First-principles data

amorphous InGaZnO4 of low density (5.53 g/cm³), O atom (bonded to 2 Ga and 1 Zn; 2.94 Å from the defect) at an O vacancy holding one H (charge +1; as H on metal; the missing O was bonded to 1 In and 2 Ga; nearest metals Ga at 1.8 Å, Ga at 1.8 Å, In at 2.2 Å, Zn at 3.4 Å and In at 3.4 Å) by DFT-r2SCAN (remark: such values missed their lab check; a learned potential made the glass) => quadrupole coupling C_Q of ¹⁷O 5.37 MHz, field-gradient asymmetry η 0.48
isolated Ag adatom on the clean, Ti-terminated TiN(111) surface by rev-vdW-DF2 (remark: the program warned about an electronic state) => distance to the nearest Ti atom (at its lowest site) 2.75 Å, height above the clean surface's outermost atom (at its lowest site) 2.13 Å, Bader charge (at its lowest site) -0.63 e, magnitude of its Hirshfeld spin moment (at its lowest site) 0.08 μB